Calculated properties

1. CrAsSe4 in C2/m, spins parallel: HSEsol largest spin moment on one atom 2.956 μB